{"formula": "platinum dialuminide (PtAl2)", "sg": "Fm-3m, #225", "case": "CaF2-type, [110] compression, all other stresses relaxed to zero", "xc": "DFT (r2SCAN)", "remark": "past the first instability in r2SCAN", "transverse strain along [001] at 6% compressive strain [%]": 3.7, "transverse strain along [001] at 7% compressive strain [%]": 4.4, "transverse strain along [001] at 7.5% compressive strain [%]": 4.8, "transverse strain along [001] at 8% compressive strain [%]": 5.2}
{"formula": "molybdenum (Mo)", "sg": "Im-3m, #229", "case": "ordered alloy with niobium at a site fraction x = 1/16 on the molybdenum sublattice, Mo15Nb (Pm-3m), neutral cell, [100] uniaxial tension with lateral and shear stresses relaxed", "xc": "DFT (r2SCAN)", "lateral strain in the [010] direction at 15% elongation [%]": -4.1, "lateral strain in the [010] direction at 17.5% elongation [%]": -5.0}
{"formula": "SiC", "sg": "F-43m", "case": "in compression along [100], other stresses relaxed", "xc": "DFT (r2SCAN)", "transverse strain along [010] at 24% compressive strain [%]": 8.4, "transverse strain along [010] at 26% compressive strain [%]": 9.4, "transverse strain along [010] at 28% compressive strain [%]": 10.3, "transverse strain along [010] at 30% compressive strain [%]": 11.2}
{"formula": "ruthenium (Ru)", "sg": "P6_3/mmc, #194", "case": "ordered alloy with tin at a site fraction x = 1/16 on the ruthenium sublattice, charge-neutral Ru15Sn cell with P-6m2 symmetry, under [0001] uniaxial tensile stress, remaining stresses zero", "xc": "DFT (r2SCAN)", "remark": "run without spin, though a magnetic state lies lower at the highest stress", "lateral strain ε_lat normal to the plane containing the load axis and [2-1-10] at 1% longitudinal tensile strain [%]": -0.2, "lateral strain ε_lat normal to the plane containing the load axis and [2-1-10] at 2.5% longitudinal tensile strain [%]": -0.6, "lateral strain ε_lat normal to the plane containing the load axis and [2-1-10] at 5% longitudinal tensile strain [%]": -1.1, "lateral strain ε_lat normal to the plane containing the load axis and [2-1-10] at 7.5% longitudinal tensile strain [%]": -1.5, "lateral strain ε_lat normal to the plane containing the load axis and [2-1-10] at 8.8% longitudinal tensile strain [%]": -1.7, "lateral strain ε_lat normal to the plane containing the load axis and [2-1-10] at 10% longitudinal tensile strain [%]": -2.0}